According to r2SCAN meta-GGA, AsB2GeNb4 (P-6m2) has an interband contribution to ε2 at 0.5 eV of 29, an interband contribution to ε2 at 0.75 eV of 26, an interband contribution to ε2 at 1 eV of 33, an interband contribution to ε2 at 1.25 eV of 28, an interband contribution to ε2 at 1.5 eV of 21 and an interband contribution to ε2 at 2 eV of 19.